[LAK on r2SCAN geometries] amorphous In-Ga-Zn oxide (In:Ga:Zn = 1:1:4), O atom (bonded to 1 In and 2 Zn; 3.47 Å from the defect) at interstitial H (charge +1; as a hydroxyl; nearest metals Zn at 2.4 Å, Zn at 2.4 Å, Zn at 2.5 Å, Zn at 2.7 Å and Zn at 2.8 Å) (remark: such values missed their lab check; a learned potential made the glass): quadrupole coupling C_Q of ¹⁷O = 3.39 MHz
[HSE] monoclinic hafnium oxide, P at the Hf position (P_Hf), charge 0, spin 1/2, about C1 symmetry, nucleus: O with 3 Hf at 2.06 to 2.16 Å, 2.76 Å from the atom with the most spin (remark: this charge is never the stable one): net p spin on the atom (in its PAW sphere) = 0.019 electrons
[r2SCAN+rVV10] CoCp2 adsorbed on hydroxylated wurtzite ZnO(10-10), with 3.0 terminal OH, 3.0 bridging OH and 3.0 H2O per nm², undissociated, 0.75 molecules/nm² (remark: not checked against measurements; the gap nearly closes, so it's sensitive to the cell and method): adsorption energy (negative if bound) = -0.76 eV
[a collision-limit estimate on r2SCAN-D4//PBE0-D3(BJ)] gas-phase reaction HfH → Hf + H (remark: not checked against measurements; spin-orbit coupling is treated only roughly): log10 of an upper bound on the high-pressure rate constant in s⁻¹ (200 °C) = -12.7, log10 of an upper bound on the high-pressure rate constant in s⁻¹ (300 °C) = -7.8, log10 of an upper bound on the high-pressure rate constant in s⁻¹ (400 °C) = -4.4
[HSE06 on r2SCAN+rVV10 geometries] Pca2_1 Hf0.5Zr0.5O2 (111) slab in vacuum (3 cation layers), spontaneous polarization along c, Hf/Zr/Hf/Zr plane sequence, bare slab (remark: not checked against measurements; the k-mesh can miss a band edge): electron affinity (from the bulk band edge, polarization's positive face) = 1.93 eV, electron affinity (from the bulk band edge, polarization's negative face) = 2.87 eV
[HSE06 on r2SCAN geometries] amorphous indium gallium zinc oxide with an atomic ratio of In:Ga:Zn = 1:3:2, In atom (with a share of the trapped electrons; neighbours O at 2.06, 2.17, 2.24 and 2.43 Å; nearest metal Ga at 2.57 Å; 4.96 Å from the defect) at an O vacancy holding one H (charge -1; as H on metal; the missing O was bonded to 2 Ga and 1 Zn; nearest metals Zn at 1.9 Å, Ga at 2.0 Å, Ga at 2.7 Å, Ga at 3.2 Å and In at 3.4 Å) (remark: such values missed their lab check, which had only other elements; a learned potential made the glass; metals trap two of the electrons, and in HSE06 such forms are almost never as stable as charge +1): quadrupole coupling C_Q of ¹¹⁵In = 547 MHz, field-gradient asymmetry η = 0.76
[r2SCAN+rVV10] GeH4/Si(110):H, with each top-layer Si bonded to a single H, undissociated, 0.80 molecules/nm²: shortest nonbonded distance from adsorbate Ge to surface H = 3.07 Å, largest change in Ge-H bond length on adsorption = 0.003 Å
[HSE06 + one-dimensional multiphonon theory] wurtzite aluminum nitride, Cd at the Al position (Cd_Al), total magnetic moment 1 μB for q = 0 and 0 μB for q = -1 (remark: from an extrapolated curve; near or past the s-wave limit, so it only shows fast capture; such values missed their lab check badly, and real capture can be far faster): direct multiphonon capture cross-section at 300 K (hole capture at charge -1) = 9e-14 cm², direct multiphonon capture cross-section at 150 K (hole capture at charge -1) = 1.4e-13 cm², direct multiphonon capture cross-section at 450 K (hole capture at charge -1) = 8e-14 cm², direct multiphonon capture coefficient at 300 K (hole capture at charge -1) = 8.4e-07 cm³/s, activation energy of the capture cross-section near 300 K (hole capture at charge -1) = -0.01 eV
[r²SCAN] Y on Hf's site near the interface of monoclinic HfO2(001) on amorphous SiO2, depth 0.9 Å into m-HfO2 measured from interface 2, 7 O neighbours (remark: one site in one model; shallow levels aren't counted): stable charge with the Fermi level at the VBM of monoclinic HfO2 = 1 e, stable charge with the Fermi level at the CBM of monoclinic HfO2 = -1 e
[CCSD(T)//ωB97X-D3(BJ)] the gas-phase dissociative electron attachment e⁻ + MgCpH → MgCp + H⁻ (remark: not checked against measurements): thermochemical threshold energy at 0 K = 2.29 eV
[ωB97M-V without VV10//ωB97X-D3(BJ)] gaseous GaBr3(PMe3), name: tribromo(trimethylphosphine)gallium (remark: not checked against measurements): mean static electronic polarizability = 23.4 Å³
[rev-vdW-DF2] H_S defect in a free-standing 1T-SnS2 monolayer (remark: a lower bound, as the guest's own compounds aren't counted; not checked against measurements): formation energy when neutral (Sn-rich, with H from H2 gas) = 1.31 eV, formation energy when neutral (S-rich, with H from H2 gas) = 1.86 eV
[ωB97M-V//ωB97X-D3(BJ)] the gas-phase abstraction Ir(EtCp)(chd) + CH3 → Ir(cyclo[C(CH2CH2)CHCHCHCH])(chd) + CH4, chd: 1,3-cyclohexadiene (remark: this method missed its lab check on transition metals' reaction enthalpies): reaction enthalpy at 298 K = -15.9 kJ/mol, Gibbs energy of reaction at 100 °C and 1 bar = -15.4 kJ/mol, Gibbs energy of reaction at 200 °C and 1 bar = -15.4 kJ/mol, Gibbs energy of reaction at 300 °C and 1 bar = -15.3 kJ/mol, Gibbs energy of reaction at 400 °C and 1 bar = -15.3 kJ/mol
[optB86b-vdW on r2SCAN geometries] molybdenum mononitride (MoN) (space group Pnma), Al diffusing by the vacancy mechanism, Mo-site substitution plus Mo vacancy, b < c < a cell convention (remark: not checked against measurements; the perfect host can distort, which makes this less sure; a structure wasn't relaxed in its final electronic state; activation energies built on it missed their lab check): migration barrier (along [010]) = 2.98 eV, upper bound on the migration barrier (within the (100) plane) = 3.31 eV, upper bound on the migration barrier (in all three dimensions) = 3.57 eV, top of the highest hop in which the guest moves (above the lowest guest-vacancy pair) = 1.62 eV
[HSE] cubic diamond (carbon), Al-B pair (Al_C–B_C), lowest-energy configuration for each charge state (remark: a charge isn't stable at this strain): transition level above the valence band top at +2% biaxial strain in the (001) plane in the most favourable orientation (+1/0) = -0.167 eV, transition level above the valence band top at -1% strain under uniaxial stress along [110] in the most favourable orientation (+1/0) = -0.038 eV, transition level above the valence band top at +1% strain under uniaxial stress along [110] in the most favourable orientation (+1/0) = -0.016 eV
[r²SCAN] MoP (space group P-6m2), free-standing 1.75 nm thick (0001) film, 11 atomic layers, both faces Mo-terminated, with 5.5 H atoms/nm² adsorbed in an ordered layer on the top face: relaxed interlayer spacing (layers 1 and 2 from the top) = 1.460 Å, relaxed interlayer spacing (layers 2 and 3 from the top) = 1.642 Å, relaxed interlayer spacing (layers 3 and 4 from the top) = 1.591 Å
[r2SCAN + T-matrix and Boltzmann transport] indium gallium zinc oxide (ZnInGaO4) (space group R3m), Co at the In position (Co_In), ordered structural model, uncharged defects at 1 × 10²⁶ m⁻³, orientation-averaged (remark: this method missed its lab check; the real, disordered material conducts heat much less well): lattice thermal conductivity at 200 K = 38.9 W/(m K), lattice thermal conductivity at 400 K = 16.3 W/(m K), lattice thermal conductivity at 600 K = 10.4 W/(m K)
[HSE06 on r2SCAN+rVV10 geometries] Pca2_1 ZrO2 (011) slab in vacuum (8 cation layers), polar axis ∥ c, biaxial strain ε = -1.5%, 1 × (OH⁻ on the +P face, H⁺ on the −P face) added per 37 Å² surface cell (remark: not checked against measurements; sensitive to the arrangement of H; the k-mesh can miss a band edge): electron affinity (from the bulk band edge, polarization's positive face) = 2.45 eV, electron affinity (from the bulk band edge, polarization's negative face) = 1.40 eV
[harmonic transition-state theory on r2SCAN+rVV10//rev-vdW-DF2] the reaction CH2CH* + O* → C2H2* + OH* on Ni(111) (remark: the same calculation in rev-vdW-DF2 missed its lab check on barriers): log10 of the forward rate constant in s⁻¹ (200 °C, per site at unit coverages) = 4.1, log10 of the forward rate constant in s⁻¹ (300 °C, per site at unit coverages) = 5.7, log10 of the forward rate constant in s⁻¹ (400 °C, per site at unit coverages) = 6.9, log10 of the backward rate constant in s⁻¹ (300 °C, per site at unit coverages) = 0.1
[scalar-relativistic r2SCAN] free pair of neutral titanium and iridium atoms, energetically lowest electronic state obtained: energy of the next electron configuration found above the lowest (1 Å apart) = 0.75 eV, energy of the next electron configuration found above the lowest (1.1 Å apart) = 0.54 eV, energy of the next electron configuration found above the lowest (1.2 Å apart) = 0.24 eV, energy of the next electron configuration found above the lowest (1.3 Å apart) = 0.08 eV, energy of the next electron configuration found above the lowest (1.4 Å apart) = 0.40 eV, energy of the next electron configuration found above the lowest (1.5 Å apart) = 0.68 eV
[rev-vdW-DF2 with HSE06 band edges] rutile titanium dioxide, H at the O position (H_O), atoms exchanged with reservoirs of the pure elements (remark: not checked against measurements): formation energy with Fermi level in mid gap = 3.13 eV, most stable charge with Fermi level in mid gap = 1 e
[ωB97M-V/SMD//B3LYP-D4] the aqueous cleavage of the Zr-N bond of Zr(OH)3-NHZr(OH)3 (a cluster model of the oxidised surface of a nitride of Zr) by water, 3 further explicit waters, in pure water, hydrolysis (remark: this method missed its lab check; the change with temperature is unreliable; rough, as its top isn't a saddle; the metal has fewer neighbors than in many solids, so may react far more easily than its film; the metal may hold too few waters; ωB97M-V's barriers on metals are below measured ones; forms with a further bridge, which can be much lower, were left out): Gibbs energy barrier at 80 °C (largest rise from the reactants or any minimum reached first) = 43.0 kJ/mol, log10 of the Eyring rate per bond in s⁻¹ (80 °C, in pure water) = 6.5, Gibbs energy barrier at 160 °C (largest rise from the reactants or any minimum reached first) = 41.7 kJ/mol, log10 of the Eyring rate per bond in s⁻¹ (160 °C, in pure water) = 7.9
[HSE] germanium-I, C–vacancy pair (C_Ge–V_Ge), total magnetic moment 2 μB for q = -2 and 1 μB for q = -3 (remark: the spin is unsure; less sure for a partly filled level; depends on the cell's size): mass-weighted displacement ΔQ between the charge states (-2/-3) = 1.73 amu^½ Å, largest displacement of an atom between the charge states (-2/-3) = 0.07 Å
[transition-state theory on PBE0-D3(BJ)] gas-phase reaction ZnHCl → Zn + HCl (remark: not checked against measurements): log10 of the high-pressure rate constant in s⁻¹ (200 °C) = -16.1, log10 of the high-pressure rate constant in s⁻¹ (300 °C) = -10.8, log10 of the high-pressure rate constant in s⁻¹ (400 °C) = -7.0